1. 2H-CuAlO2 (space group P63/mmc), holes: HSE06 with spin–orbit coupling Seebeck coefficient at 300 K (doping 1e+18 per cm³) 836 μV/K, Seebeck coefficient at 300 K (doping 1e+19 per cm³) 637 μV/K, Seebeck coefficient at 300 K (doping 1e+20 per cm³) 439 μV/K, Seebeck coefficient at 300 K (doping 1e+21 per cm³) 240 μV/K
2. Ba2Pb (space group Pnma): r2SCAN with spin–orbit coupling (remark: The undoped crystal's own electrons and holes change the coefficient by 10 μV/K or more up to 10¹⁸ per cm³ at 300 K, up to 10¹⁹ at 600 K and up to 10²⁰ at 900 K, and the second set's often at heavier doping and lower temperature too. Those values, of which some even have their sign reversed, hang on the gap, and on giving electrons and holes the same relaxation time. r2SCAN usually makes a gap too narrow. HSE06 gives these bands a gap of 0.28 eV) undoped Seebeck coefficient with scattering by density of states (300 K) -174 μV/K, undoped Seebeck coefficient with scattering by density of states (600 K) -129 μV/K, undoped Seebeck coefficient with scattering by density of states (900 K) -107 μV/K